DFT results

We ran r2SCAN on Y2TaMnSi2 (space group P-4m2) and found that its product of resistivity and electron mean free path along the least favourable axis is 33.7 ×10⁻¹⁶ Ω m² and its transport spin polarization is 8 %.
When Tl4Ni7(PO4)6 (space group Cm) is calculated with r2SCAN+U, the maximum local spin magnetic moment μ_spin within a sphere is 1.73 Bohr magnetons.